First-principles data

compound	space group	case	theory	remark	result
trigonal HfSSe	P3m1	isolated sheet, 3 layers	hybrid DFT (HSE06)	-	theoretical smallest direct gap 2.326 eV
trigonal Al2PAs(11-20) surface	P3m1	4.0 Å film	DFT (PBEsol)	-	electron affinity 3.80 eV
hexagonal NbMoW2S8	P-6m2	Sb at the W position (SbW), 1 in 6	PBE+D3(BJ)	-	lattice constant a 3.235 Å; lattice constant c 23.93 Å; mean distance from the doped site to its 6 nearest neighbours 2.601 Å; change in volume per atom 2.523 %
InAg3	-	thin film exposing the (10-10) face, about 8 Å thick	DFT (PBEsol)	-	lattice constant a 3.009 Å; lattice constant b 9.253 Å; mean distance to the nearest neighbour 2.828 Å; height between the outermost atoms 6.035 Å
monoclinic Ga2Sc6CN7	Cm	close pair	DFT (PBE)	doubtful: the cells may differ in a second way, such as a distortion that only some of them made, so their differences needn't come from the stated change	interaction energy of the pair (negative for attraction) -0.872 eV
A15 GaNb3	-	Pb at the Ga position (PbGa), 1 in 8	DFT (PBE)	-	density of states within about 0.4 eV of the Fermi level 1.246 states/eV per atom
In2Al3Sb5	P1	neutral Al vacancy (site 3 of 3), 30-atom cell, from the pure elements	DFT (LDA)	doubtful: it includes the strain energy of another functional's geometry	formation energy 2.82 eV
rhombohedral Sn3Zr3N8	R-3m	O at the N position (ON) (next to 3 Sn and 1 Zr), 1 in 16	SevenNet-l3i5 (machine-learned potential)	-	substitution energy -2.46 eV